4H-SiC, doped with 10^20.15 cm⁻³ Al, grown at 1400 °C with anion share 1 and 10^−1 bar of hydrogen, annealed at 1400 °C was studied in VASP (PBEsol with hybrid band edges) (remark: hydrogen from H2 or its compound with the anion, whichever gives it the lower chemical potential), where its decimal logarithm of the hole number density per cubic centimetre equals 17.05, its log10 of the compensating charge concentration in cm⁻³ equals 18.74 and its chemical-potential supersaturation equals 0.594 eV.